Simulation summary

- CdK2H4 in Pnma, no. 62: HSEsol volume 17.7 Å³ per atom